Calculated properties

Task: estimate the DFT-PBE result for a freestanding sheet of BiMoN3.
Answer: density of states within about 0.4 eV of the Fermi level 0.148 states/eV per atom

Task: estimate the PBE+D3(BJ) result for W3S4Se2 in P3m1.
Answer: lattice constant a 3.197 Å and lattice constant c 18.46 Å

Q: What does vdW-DF give for a Cd atom occupying an Al lattice site (next to 2 As and 2 Sb) in Ga3Al3As2Sb4 in P1 (1/6 substitution) (remark: doubtful: it includes the strain energy of another functional's geometry)?
A: The substitution energy is 1.0 eV.

Task: estimate the HSE06@PBE result for the (001) CaMgO4 surface in P2_1/c (slab thickness = 7.7 Å).
Answer: electron affinity 1.1 eV

Task: estimate the DFT-PBE result for a neutral O vacancy (site 1 of 3) in lanthanum yttrium oxide in Cm (30-atom supercell at +4.5% equibiaxial strain parallel to (10-10), pure elements as reservoirs).
Answer: formation energy 6.3 eV

Q: What does DFT (r2SCAN) give for ordered In0.6Ga0.4As in Imm2?
A: The formation energy is -0.4 eV/atom.

Q: What does DFT-PBEsol give for the (100) PdPtS2 surface in P2/m (slab thickness = 9.2 Å) (remark: doubtful: it includes the strain energy of another functional's geometry)?
A: The surface energy is 0.7 J/m2.

Q: What does PET-MAD-S 1.6 (machine-learned potential) give for the (010) Pb3Se2Te surface in C2/m (slab thickness = 20.2 Å)?
A: The surface energy is 0.4 J/m2.

Task: estimate the DFT (LDA) result for a freestanding sheet of In2Ga4SeS5 (remark: doubtful).
Answer: ionization energy 6.2 eV

Q: What does DFT (LDA) give for the (311) fluorite-type strontium fluoride surface (slab thickness = 10.6 Å)?
A: The computed band gap is 5.4 eV.

Q: What does DFT-PBEsol give for the (11-20) ordered InP0.6As0.4 surface in R3m (slab thickness = 6.3 Å)?
A: The electron affinity is 4.6 eV.

Q: What does LAK give for CuAu-I-type GaSb0.5As0.5 (remark: doubtful: it includes the strain energy of another functional's geometry)?
A: The energy of mixing from GaSb and GaAs in the F-43m structure is 36.57 meV/atom.

Task: estimate the vdW-DF-cx result for a (110) thin film of HfRu (≈9 Å thick, Hf → Al substitution at the outermost Hf sites).
Answer: computed band gap 0.0 eV

Q: What does DFT-PBEsol give for the (110) surface of Nb2Cr2CN in P4mm (8.6 Å film) (remark: doubtful)?
A: The work function is 4.2 eV.

Task: estimate the DFT-PBE result for the (11-20) Ga2NP surface in R3m (slab thickness = 3.6 Å).
Answer: electron affinity 3.4 eV

Q: What does DFT-PBEsol give for YIn3N4 in R-3m?
A: The volume is 13 Å³/atom.

Task: estimate the SevenNet-l3i5+D3(BJ) (machine-learned potential) result for the (10-10) alpha-Na2MgPb surface (slab thickness = 8.9 Å).
Answer: surface energy 0.6 J/m2

Task: estimate the rVV10 result for GeSb2Se2Te2 in R3m (remark: doubtful).
Answer: mean electron effective mass 0.15 m_e

Task: estimate the vdW-DF-cx result for ordered AlAs0.5Sb0.5 in R3m (biaxial ε∥ = +1.5% in (0001) ∥ {111}_cubic).
Answer: computed widest gap near the Fermi level 0.444 eV and computed gap between filled and empty levels 0.444 eV

Q: What does DFT-PBEsol give for Hf5Zr in P-6m2?
A: The volume is 22 Å³/atom.

Task: estimate the MACE-MPA-0 (machine-learned potential) result for a neutral Ag vacancy in AgYO2 in P6_3/mmc (32-atom simulation cell, with respect to the elemental phases).
Answer: formation energy 0.6 eV

Task: estimate the r2SCAN+D3(BJ)-ATM result for the (010) ordered NbAs0.5P0.5 surface in Pc (slab thickness = 4.8 Å).
Answer: work function 4.7 eV

When the (001) surface of MgO (Fm-3m) is measured, the surface energy is 1.2 J/m² ((001) face, extrapolated to 0 K).
Q: What does DFT-PBEsol give for the (001) magnesium oxide surface in Fm-3m (slab thickness = 10.4 Å) (remark: doubtful: it includes the strain energy of another functional's geometry)?
A: The surface energy is 1.0 J/m2.

As measured, bulk MgSiO3 (enstatite, Pbca) has a band gap of 8.8 eV (300 K, normal-incidence specular reflectance).
Task: estimate the DFT-PBEsol result for the (001) surface of high-temperature clinoenstatite (MgSiO3) in C2/c (4.9 Å film).
Answer: computed band gap 3.4 eV

Q: What does HSE06@PBE give for a sheet of BiSbTe3 in R3m (3 layers)?
A: The computed smallest direct gap is 0.558 eV.

Q: What does MACE-MPA-0 (machine-learned potential) give for a neutral Au vacancy in YAuSn in P6_3mc (36-atom simulation cell, with respect to the elemental phases)?
A: The formation energy is 1.6 eV.

Q: What does PBE+D3 give for the (001) copper diphosphide surface in P2_1/c (slab thickness = 13.9 Å) (remark: doubtful: the gap is so narrow that the bands may be crossed or inverted)?
A: The computed smallest direct gap is 0.222 eV.

Q: What does DFT-PBE give for a Ga atom occupying a Si lattice site in SnSi2Ge3 in I-4m2 (+1% equibiaxial strain parallel to (001), Ga doping level 25%)?
A: The computed gap between filled and empty levels is 0.000 eV.

Q: What does DFT-PBE give for a Si atom occupying a Ga lattice site (site 1 of 2) in defect chalcopyrite zinc gallium telluride in I-4 (1/10 substitution)?
A: The lattice constant a is 6.070 Å, the lattice constant c is 11.99 Å, the mean distance from the doped site to its 4 nearest neighbours is 2.628 Å and the change in volume per atom is 0.188 %.

Task: estimate the PBE+D3(BJ) result for a P atom occupying a Se lattice site (site 1 of 2) in ordered W0.75Mo0.25SSe in P-6m2 (8.33% P doping) (remark: doubtful).
Answer: net spin moment of the cell 0.122 μB and largest spin moment on one atom 0.015 μB

Task: estimate the DFT-PBEsol result for the (110) L10 NiFe surface in P4/mmm (slab thickness = 7.0 Å).
Answer: surface energy 2.8 J/m2

Task: estimate the PBE0+D3(BJ) result for a freestanding sheet of Sc2F3Br3 in R3 (5-layer) (remark: doubtful: the step to a band edge, which was taken from another method's bands, may not hold here).
Answer: computed smallest direct gap 1.921 eV